Formula, Space group, Method, Free-carrier plasma frequency [eV], Root-mean-square Fermi velocity [×10⁵ m/s], Product of resistivity and mean free path [×10⁻¹⁶ Ω m²], Smallest intraband plasma frequency [eV], Largest intraband plasma frequency [eV], Electrical resistivity times electron mean free path (ρ·λ) for transport along the best axis [×10⁻¹⁶ Ω m²]
CaEuTe₂, R-3m, r2SCAN+rVV10, 0.49, 2.02, 597, 0.47, 0.50, 566
RhPdAl, I4mm, r²SCAN, 6.11, 6.52, 8.78, 5.64, 6.32, 8.24
La₂Fe₃CoSi₄, P-4m2, r²SCAN, 1.83, 2.05, 32.7, 1.81, 1.86, 32.6
Rh₂InSi₂, I4/mmm, r²SCAN, 5.17, 8.00, 15.7, 3.94, 5.68, 13.6
Y₃Sn₇, Cmmm, r²SCAN, 3.99, 6.90, 23.5, 3.14, 4.56, 19.4
Ti₂V₂W₃, R-3m, r²SCAN, 4.55, 3.82, 10.1, 4.36, 4.64, 9.74
La₃Ir₂In₄, P-6, r²SCAN, 2.75, 3.75, 25.6, 2.17, 3.65, 14.7
V₈C₃N₂, C2/m, r²SCAN, 3.06, 2.37, 13.2, 2.63, 3.26, 11.9